Relaxed structures from a DFT study of interstitial Cu at the Sb core of the 90° Shockley partial in GaSb (F-43m)

They can include metastable forms and reference structures, such as a clean host or a free molecule. Learned potentials proposed many of the starting structures, and made any amorphous part.

The defect in the dipole's cell (CuGa288Sb288, charge -3), relaxed in r2SCAN:
577
Lattice="21.2393 -21.3152 0.0118 23.7565 21.3152 -0.032 0 0 17.3492" pbc="T T T"
Sb 22.122 -18.207 0.027
Ga 24.594 -17.306 0.02
Sb 16.966 -14.647 0.013
Sb 24.486 -14.649 0.011
Ga 19.474 -13.757 0.016
Ga 26.951 -13.712 0.001
Sb 11.879 -11.128 0.018
Sb 19.44 -11.094 0.01
Ga 21.949 -10.209 0.006
Sb 21.983 -7.55 0.007
Ga 16.979 -6.656 0
Ga 24.49 -6.654 -0.001
Ga 31.916 -6.699 -0.005
Ga 9.307 -6.628 0.014
Sb 9.219 -3.961 0.02
Sb 17.102 -3.994 -0.005
Sb 24.609 -3.998 0.003
Ga 34.442 -3.308 0.045
Ga 4.166 -3.103 0.022
Ga 19.654 -3.116 0.002
Sb 20.001 -0.468 0.001
Sb 41.39 -0.475 0.008
Ga 22.519 0.446 -0.008
Sb 22.842 3.096 -0.007
Sb 38.338 3.063 0.001
Sb 15.508 3.235 -0.004
Ga 33.058 3.876 -0.02
Ga 25.369 3.999 -0.015
Ga 40.836 4.007 -0.002
Ga 17.986 4.053 -0.005
Sb 18.061 6.685 -0.014
Sb 25.493 6.66 -0.012
Ga 28.016 7.548 -0.016
Ga 35.623 7.48 -0.01
Ga 20.546 7.562 -0.012
Sb 20.576 10.206 -0.015
Sb 28.059 10.212 -0.014
Ga 23.063 11.103 -0.015
Ga 30.578 11.098 -0.015
Sb 15.6 13.654 -0.017
Sb 23.035 13.755 -0.018
Sb 30.557 13.768 -0.017
Ga 25.524 14.654 -0.014
Sb 25.432 17.309 -0.014
Ga 20.416 18.173 -0.019
Sb 3.825 -0.444 0.118
Ga 8.608 0.432 0.079
Ga 1.3 0.458 0.066
Sb 34.918 -0.718 0.317
Ga 14.934 0.677 0.345
Ga 12.652 0.667 1.346
Sb 37.467 -0.674 1.845
Sb 13.227 -3.87 2.002
Sb 11.869 3.159 2.023
Sb 30.622 -11.085 2.138
Ga 13.172 -6.561 2.094
Ga 37.986 -3.262 2.098
Ga 15.854 -3.054 2.142
Sb 31.038 -0.468 2.108
Ga 26.235 0.457 2.143
Ga 42.571 0.481 2.149
Sb 26.608 3.105 2.148
Ga 29.175 3.974 2.13
Ga 7.03 4.062 2.124
Ga 14.28 4.152 2.128
Sb 29.277 6.649 2.144
Ga 31.822 7.513 2.145
Ga 9.413 7.604 2.093
Sb 31.858 10.205 2.147
Sb 19.3 13.725 2.145
Ga 21.774 14.626 2.149
Sb 21.678 17.277 2.142
Ga 24.141 18.191 2.15
Sb 18.375 -18.195 2.199
Ga 20.867 -17.3 2.196
Sb 20.745 -14.645 2.184
Sb 28.188 -14.614 2.153
Ga 15.636 -13.823 2.183
Ga 23.238 -13.755 2.177
Sb 15.641 -11.129 2.173
Sb 23.199 -11.1 2.172
Ga 33.118 -10.258 2.153
Ga 10.621 -10.183 2.185
Ga 18.164 -10.223 2.182
Ga 25.689 -10.193 2.169
Sb 33.103 -7.635 2.16
Sb 10.636 -7.481 2.177
Sb 18.206 -7.547 2.188
Sb 25.72 -7.543 2.167
Ga 35.606 -6.864 2.183
Ga 20.735 -6.666 2.178
Ga 28.216 -6.651 2.153
Sb 35.578 -4.262 2.206
Sb 5.469 -3.97 2.198
Sb 20.861 -4.003 2.187
Sb 28.315 -3.999 2.155
Ga 23.391 -3.099 2.173
Ga 30.819 -3.124 2.159
Ga 7.974 -3.022 2.234
Sb 16.402 -0.437 2.24
Sb 23.69 -0.448 2.18
Ga 18.892 0.438 2.199
Ga 33.524 0.393 2.228
Sb 34.238 2.985 2.2
Sb 4.598 3.102 2.178
Sb 19.14 3.094 2.164
Ga 36.907 3.774 2.179
Ga 21.637 3.995 2.165
Sb 36.876 6.511 2.164
Sb 21.758 6.652 2.158
Sb 14.347 6.762 2.157
Ga 16.846 7.557 2.157
Ga 24.259 7.554 2.158
Sb 16.858 10.184 2.153
Sb 24.305 10.214 2.156
Ga 19.334 11.082 2.153
Ga 26.81 11.112 2.156
Sb 26.793 13.775 2.158
Ga 29.301 14.679 2.16
Sb 23.825 20.854 2.17
Ga 5.116 0.462 2.27
Sb 7.701 -0.356 2.423
Sb 12.666 -0.383 3.872
Ga 12.081 -2.98 4.225
Cu 36.872 -0.282 4.223
Ga 10.669 4.117 4.223
Sb 10.654 6.745 4.245
Sb 24.482 -14.65 4.346
Ga 26.959 -13.75 4.336
Sb 11.874 -11.136 4.35
Sb 19.44 -11.109 4.345
Sb 26.915 -11.102 4.333
Ga 14.381 -10.183 4.331
Ga 21.95 -10.217 4.341
Ga 29.396 -10.213 4.314
Sb 21.99 -7.558 4.339
Sb 29.4 -7.577 4.325
Sb 14.405 -7.485 4.303
Ga 31.89 -6.74 4.328
Ga 24.494 -6.65 4.335
Sb 31.92 -4.112 4.335
Sb 39.218 -4.061 4.305
Sb 24.62 -3.996 4.334
Ga 27.131 -3.092 4.33
Sb 41.471 -0.505 4.333
Sb 27.414 -0.44 4.325
Ga 29.934 0.46 4.317
Sb 15.428 3.1 4.272
Sb 22.852 3.097 4.332
Sb 30.383 3.096 4.328
Sb 8.205 3.231 4.327
Ga 17.918 3.977 4.327
Ga 25.381 4.003 4.323
Ga 40.82 3.995 4.337
Sb 18.034 6.629 4.324
Sb 33.056 6.616 4.334
Sb 25.507 6.667 4.322
Ga 20.523 7.53 4.326
Ga 35.608 7.47 4.328
Ga 13.128 7.611 4.325
Ga 28.033 7.56 4.317
Sb 13.121 10.231 4.323
Sb 20.56 10.183 4.322
Sb 28.085 10.233 4.319
Ga 15.629 11.031 4.33
Ga 23.048 11.087 4.325
Ga 30.609 11.139 4.317
Sb 15.614 13.649 4.34
Sb 23.017 13.742 4.324
Sb 30.623 13.828 4.319
Ga 18.061 14.61 4.311
Ga 25.506 14.639 4.323
Sb 25.4 17.295 4.324
Ga 20.435 18.141 4.32
Sb 22.127 -18.205 4.364
Ga 24.602 -17.301 4.358
Sb 16.957 -14.664 4.352
Ga 19.469 -13.769 4.353
Ga 16.948 -6.622 4.354
Ga 9.392 -6.511 4.354
Sb 17.038 -3.948 4.365
Sb 9.421 -3.798 4.36
Ga 34.396 -3.306 4.361
Ga 4.126 -3.117 4.354
Ga 19.611 -3.097 4.35
Sb 34.47 -0.689 4.393
Sb 3.776 -0.457 4.362
Sb 19.954 -0.448 4.43
Ga 15.15 0.426 4.39
Ga 22.494 0.448 4.373
Ga 1.265 0.456 4.357
Sb 38.323 3.015 4.363
Ga 32.98 3.935 4.36
Ga 39.048 0.431 4.548
Ga 8.808 0.668 4.695
Ga 11.084 0.659 5.699
Sb 11.819 3.15 6.37
Ga 9.425 7.588 6.433
Sb 18.36 -18.219 6.536
Ga 20.853 -17.314 6.533
Sb 20.738 -14.655 6.523
Sb 28.187 -14.606 6.519
Ga 15.625 -13.83 6.515
Ga 23.233 -13.762 6.517
Sb 15.638 -11.135 6.495
Sb 23.195 -11.104 6.512
Sb 30.631 -11.092 6.476
Ga 10.618 -10.189 6.517
Ga 18.162 -10.235 6.509
Ga 25.686 -10.196 6.5
Ga 33.117 -10.229 6.498
Sb 18.214 -7.564 6.503
Sb 33.112 -7.608 6.499
Sb 10.633 -7.488 6.52
Sb 25.715 -7.543 6.505
Ga 35.609 -6.803 6.508
Ga 20.74 -6.675 6.505
Ga 13.166 -6.567 6.492
Ga 28.211 -6.648 6.497
Sb 35.609 -4.196 6.519
Sb 5.44 -4.006 6.509
Sb 20.87 -4.015 6.501
Sb 28.31 -3.998 6.506
Sb 13.215 -3.873 6.481
Ga 38.041 -3.219 6.513
Ga 7.933 -3.054 6.506
Ga 23.399 -3.109 6.503
Ga 30.81 -3.118 6.508
Sb 23.725 -0.459 6.513
Sb 31.053 -0.467 6.517
Ga 42.58 0.45 6.544
Ga 26.234 0.467 6.501
Sb 34.219 2.956 6.514
Sb 4.596 3.115 6.516
Sb 19.115 3.083 6.503
Sb 26.595 3.113 6.502
Ga 36.871 3.78 6.518
Ga 14.303 4.014 6.458
Ga 21.627 3.98 6.498
Ga 29.148 3.999 6.505
Ga 7.039 4.074 6.522
Sb 36.863 6.513 6.496
Sb 21.753 6.642 6.495
Sb 14.328 6.662 6.474
Sb 29.266 6.666 6.497
Ga 16.82 7.523 6.491
Ga 24.258 7.54 6.494
Ga 31.806 7.538 6.503
Sb 16.848 10.159 6.499
Sb 24.301 10.201 6.492
Sb 31.85 10.22 6.495
Ga 19.324 11.075 6.487
Ga 26.807 11.093 6.49
Sb 19.293 13.722 6.485
Sb 26.781 13.754 6.488
Ga 21.77 14.628 6.496
Ga 29.285 14.649 6.484
Sb 21.676 17.281 6.503
Ga 24.144 18.198 6.498
Sb 23.873 20.865 6.526
Ga 15.805 -3.013 6.557
Sb 37.599 -0.631 6.648
Sb 7.353 -0.436 6.61
Ga 33.593 0.313 6.632
Ga 18.656 0.443 6.591
Ga 4.877 0.454 6.564
Sb 16.055 -0.351 6.743
Sb 11.078 -0.413 8.202
Ga 29.411 -10.19 8.643
Sb 14.439 -7.535 8.637
Ga 11.714 -3.009 8.551
Ga 10.682 4.097 8.557
Sb 10.645 6.724 8.601
Ga 13.128 7.574 8.637
Sb 13.121 10.201 8.64
Sb 22.126 -18.21 8.702
Ga 24.596 -17.305 8.694
Sb 16.947 -14.671 8.686
Sb 24.489 -14.648 8.685
Ga 19.457 -13.77 8.688
Ga 26.953 -13.709 8.675
Sb 11.872 -11.132 8.687
Sb 19.431 -11.105 8.684
Sb 26.921 -11.068 8.67
Ga 14.391 -10.218 8.665
Ga 21.942 -10.215 8.679
Sb 21.977 -7.555 8.681
Sb 29.43 -7.55 8.657
Ga 16.976 -6.659 8.674
Ga 24.485 -6.656 8.676
Ga 31.922 -6.685 8.664
Ga 9.306 -6.629 8.688
Sb 39.22 -4.109 8.694
Sb 9.218 -3.962 8.693
Sb 17.1 -3.996 8.669
Sb 24.602 -4 8.68
Sb 31.989 -4.048 8.668
Ga 34.471 -3.193 8.678
Ga 4.164 -3.106 8.695
Ga 19.652 -3.118 8.676
Ga 27.112 -3.095 8.676
Sb 34.966 -0.608 8.669
Sb 20.004 -0.47 8.677
Sb 41.348 -0.484 8.676
Sb 27.378 -0.443 8.69
Ga 22.522 0.446 8.673
Ga 29.893 0.448 8.682
Ga 1.303 0.454 8.747
Sb 38.294 3.009 8.676
Sb 8.267 3.111 8.659
Sb 22.844 3.095 8.672
Sb 30.384 3.084 8.674
Sb 15.51 3.235 8.67
Ga 32.993 3.918 8.684
Ga 25.371 3.998 8.678
Ga 40.792 3.979 8.664
Ga 17.99 4.052 8.67
Sb 33.057 6.606 8.672
Sb 18.064 6.684 8.665
Sb 25.496 6.658 8.669
Ga 28.019 7.542 8.675
Ga 35.604 7.475 8.663
Ga 20.548 7.565 8.661
Sb 20.574 10.211 8.659
Sb 28.059 10.208 8.667
Ga 15.616 11.043 8.663
Ga 23.064 11.101 8.661
Ga 30.579 11.092 8.673
Sb 15.592 13.668 8.673
Sb 23.033 13.754 8.662
Sb 30.557 13.763 8.663
Ga 18.058 14.576 8.667
Ga 25.524 14.651 8.66
Sb 25.429 17.306 8.661
Ga 20.409 18.173 8.666
Sb 3.827 -0.446 8.792
Ga 8.609 0.431 8.753
Ga 38.821 0.376 8.797
Ga 14.937 0.677 9.018
Ga 12.653 0.668 10.018
Sb 13.227 -3.87 10.676
Sb 11.87 3.159 10.697
Sb 28.191 -14.611 10.826
Ga 23.234 -13.758 10.848
Sb 15.644 -11.124 10.844
Sb 23.198 -11.102 10.844
Sb 30.631 -11.077 10.809
Ga 25.688 -10.194 10.842
Ga 33.129 -10.249 10.82
Sb 33.121 -7.626 10.821
Sb 10.635 -7.48 10.85
Sb 25.721 -7.544 10.84
Ga 28.218 -6.651 10.827
Ga 13.171 -6.561 10.766
Sb 28.327 -4 10.832
Ga 15.854 -3.054 10.816
Ga 30.828 -3.109 10.834
Ga 38.028 -3.123 10.847
Sb 31.126 -0.464 10.812
Ga 33.738 0.316 10.835
Ga 42.552 0.448 10.828
Sb 34.278 2.969 10.838
Sb 19.14 3.092 10.84
Ga 36.909 3.814 10.843
Ga 21.636 3.994 10.843
Ga 7.032 4.064 10.798
Ga 14.28 4.153 10.802
Sb 36.877 6.535 10.829
Sb 29.276 6.648 10.847
Sb 21.759 6.651 10.831
Sb 14.347 6.763 10.831
Ga 9.417 7.611 10.765
Ga 16.845 7.561 10.833
Ga 24.26 7.555 10.837
Sb 16.856 10.189 10.833
Sb 24.306 10.214 10.833
Sb 31.859 10.197 10.842
Ga 19.336 11.078 10.833
Ga 26.81 11.114 10.834
Sb 19.304 13.718 10.835
Sb 26.793 13.777 10.833
Ga 21.772 14.634 10.827
Ga 29.301 14.68 10.836
Sb 21.674 17.284 10.827
Ga 24.139 18.191 10.824
Sb 23.818 20.851 10.838
Sb 18.367 -18.216 10.856
Ga 20.853 -17.306 10.861
Sb 20.741 -14.65 10.852
Ga 15.638 -13.817 10.856
Ga 10.619 -10.182 10.859
Ga 18.165 -10.219 10.855
Sb 18.207 -7.545 10.861
Ga 35.601 -6.766 10.852
Ga 20.735 -6.665 10.853
Sb 35.607 -4.15 10.862
Sb 5.468 -3.97 10.872
Sb 20.859 -4.002 10.862
Ga 23.388 -3.099 10.852
Ga 7.974 -3.023 10.908
Sb 37.465 -0.548 10.869
Sb 16.401 -0.437 10.914
Sb 23.675 -0.446 10.876
Ga 18.892 0.437 10.874
Ga 5.117 0.463 10.944
Ga 26.211 0.46 10.873
Sb 4.6 3.103 10.851
Sb 26.606 3.105 10.851
Ga 29.178 3.974 10.866
Ga 31.826 7.502 10.862
Sb 7.702 -0.356 11.098
Sb 12.664 -0.383 12.545
Ga 12.081 -2.98 12.899
Ga 38.884 0.399 12.864
Sb 15.426 3.1 12.947
Ga 10.669 4.12 12.896
Sb 10.655 6.748 12.918
Sb 22.119 -18.207 13.031
Ga 24.595 -17.304 13.029
Sb 16.97 -14.662 13.018
Sb 24.478 -14.653 13.018
Ga 19.475 -13.766 13.021
Ga 26.956 -13.755 13.008
Sb 11.876 -11.126 13.022
Sb 19.446 -11.104 13.016
Sb 26.911 -11.108 13.006
Ga 14.386 -10.175 13.001
Ga 21.953 -10.215 13.013
Ga 29.393 -10.224 12.986
Sb 21.993 -7.556 13.013
Sb 29.395 -7.593 12.996
Sb 14.406 -7.478 12.976
Ga 31.889 -6.776 12.987
Ga 24.497 -6.65 13.008
Ga 16.951 -6.618 13.027
Ga 9.393 -6.511 13.029
Sb 31.912 -4.162 12.994
Sb 39.232 -4.065 13.002
Sb 24.623 -3.997 13.007
Sb 17.038 -3.945 13.039
Sb 9.421 -3.798 13.034
Ga 34.375 -3.29 13.027
Ga 4.127 -3.113 13.027
Ga 19.611 -3.096 13.026
Ga 27.132 -3.094 13.002
Sb 3.773 -0.453 13.035
Sb 41.405 -0.466 13.005
Sb 27.452 -0.449 13.015
Ga 30.008 0.371 13.05
Ga 1.259 0.455 13.025
Sb 30.435 3.033 13.026
Sb 38.334 3.041 12.995
Sb 22.848 3.099 13.013
Sb 8.205 3.233 13.001
Ga 33.065 3.835 13.042
Ga 17.915 3.974 13.001
Ga 25.376 4.007 13.013
Ga 40.823 3.99 12.988
Sb 18.034 6.626 12.996
Sb 33.089 6.552 13.033
Sb 25.505 6.671 13.004
Ga 20.523 7.523 13
Ga 35.618 7.485 12.996
Ga 13.128 7.616 12.998
Ga 28.029 7.568 13.004
Sb 13.121 10.237 12.996
Sb 20.564 10.173 12.996
Sb 28.084 10.24 13
Ga 15.622 11.057 12.999
Ga 23.048 11.09 12.999
Ga 30.61 11.144 13
Sb 15.604 13.681 12.999
Sb 23.02 13.745 12.997
Sb 30.623 13.832 12.997
Ga 18.062 14.61 12.998
Ga 25.507 14.643 12.997
Sb 25.402 17.299 12.997
Ga 20.433 18.189 12.996
Sb 19.945 -0.447 13.11
Ga 15.147 0.426 13.064
Ga 22.48 0.451 13.06
Sb 34.045 -0.688 13.269
Ga 8.807 0.669 13.369
Ga 11.083 0.66 14.373
Sb 11.817 3.152 15.044
Ga 30.785 -3.122 15.135
Ga 37.989 -3.147 15.149
Sb 31.398 -0.564 15.087
Sb 37.809 -0.477 15.083
Ga 14.301 4.015 15.133
Sb 14.325 6.665 15.149
Ga 9.426 7.591 15.108
Sb 18.361 -18.212 15.203
Ga 20.852 -17.311 15.203
Sb 20.74 -14.652 15.195
Sb 28.187 -14.604 15.193
Ga 15.69 -13.764 15.182
Ga 23.234 -13.763 15.191
Sb 15.668 -11.089 15.167
Sb 23.194 -11.105 15.186
Sb 30.634 -11.089 15.15
Ga 10.622 -10.189 15.193
Ga 18.188 -10.207 15.182
Ga 25.684 -10.201 15.173
Ga 33.121 -10.224 15.174
Sb 25.713 -7.551 15.178
Sb 33.116 -7.602 15.174
Sb 10.635 -7.488 15.196
Sb 18.227 -7.544 15.177
Ga 35.613 -6.784 15.18
Ga 20.751 -6.664 15.179
Ga 28.208 -6.664 15.167
Ga 13.167 -6.565 15.167
Sb 35.586 -4.164 15.188
Sb 5.44 -4 15.183
Sb 20.877 -4.007 15.176
Sb 28.303 -4.021 15.172
Sb 13.214 -3.872 15.156
Ga 7.934 -3.051 15.181
Ga 23.406 -3.103 15.176
Ga 15.804 -3.013 15.232
Sb 23.732 -0.455 15.187
Ga 4.875 0.456 15.237
Ga 26.246 0.46 15.169
Ga 42.574 0.455 15.183
Sb 34.508 3.002 15.21
Sb 4.592 3.117 15.189
Sb 19.109 3.082 15.178
Sb 26.615 3.109 15.173
Ga 21.619 3.981 15.174
Ga 29.18 3.99 15.162
Ga 37.024 3.951 15.167
Ga 7.037 4.075 15.196
Sb 21.75 6.641 15.171
Sb 36.94 6.627 15.165
Sb 29.275 6.66 15.168
Ga 16.817 7.524 15.16
Ga 24.252 7.546 15.168
Ga 31.82 7.523 15.168
Sb 16.847 10.161 15.16
Sb 24.3 10.205 15.166
Sb 31.858 10.211 15.167
Ga 19.329 11.059 15.16
Ga 26.803 11.102 15.165
Sb 19.307 13.702 15.15
Sb 26.78 13.761 15.163
Ga 21.773 14.637 15.166
Ga 29.284 14.657 15.158
Sb 21.683 17.292 15.166
Ga 24.149 18.203 15.173
Sb 23.868 20.869 15.196
Sb 7.352 -0.433 15.285
Ga 18.647 0.443 15.268
Ga 35.309 0.416 15.285
Sb 16.049 -0.351 15.418
Sb 11.078 -0.412 16.877
Ga 11.714 -3.008 17.226
Ga 30.017 0.404 17.191
Ga 10.681 4.097 17.232
Sb 26.917 -11.072 17.345
Ga 14.398 -10.212 17.342
Ga 29.407 -10.198 17.319
Sb 29.424 -7.559 17.333
Sb 14.442 -7.531 17.313
Sb 31.94 -4.064 17.324
Sb 39.225 -4.108 17.291
Ga 27.119 -3.092 17.335
Sb 27.451 -0.449 17.316
Ga 38.902 0.447 17.274
Sb 8.265 3.112 17.334
Sb 30.439 3.059 17.308
Sb 33.085 6.579 17.322
Sb 10.643 6.724 17.277
Ga 13.126 7.576 17.314
Sb 13.119 10.203 17.319
Ga 15.618 11.031 17.328
Ga 18.064 14.571 17.31
